DFT results

bare C54-TiSi2(001), surface Ti atom (bonded to H and 8 Si, and to C and Al of the adsorbate; 0.1 Å above the adsorbate-free surface's top heavy atom) beside reacted AlMe2Cl (inserted into a surface bond), coverage 0.64 per nm² by r²SCAN on r²SCAN+rVV10 geometries (remark: the thin slab distorts; the surface is metastable, as it has a lower form; other products may be lower) => Ti Bader charge (ground state) 1.30 e, net Bader charge of the core-ionized titanium atom, core-hole charge included 0.90 e
TiN(100) (clean surface), surface Ti atom (bonded to 5 N, and to Cl of the adsorbate; 0.1 Å above the adsorbate-free surface's top heavy atom) beside the adsorbed product of the step HfCl4 → HfCl3* + Cl*, coverage 0.86 per nm² by r²SCAN on r²SCAN+rVV10 geometries (remark: the program warned about the relaxation's electronic state; the product may have lower forms) => Ti Bader charge (ground state) 1.93 e, net Bader charge of the core-ionized titanium atom, core-hole charge included 1.55 e